DFT results

Formula  System  Theory  Remark  Segregation energy E_seg relative to the slab centre (negative = favourable) [eV per Al]
free-standing (001) slab of polar orthorhombic (Pca21) ZrO2 with 6 cation layers  Ps ∥ c, 1×2, 2 OH⁻ added on the face the polarization points toward and 2 H⁺ on the opposite face, 1 Al for Zr with 1 F for O per 53 Å² cell, dopants in the first cation layer at the face the polarization points toward  PBEsol on r2SCAN+rVV10 geometries  the same calculation in r2SCAN+rVV10 missed its lab check; includes a rearrangement of a face with the dopants in the middle  -0.799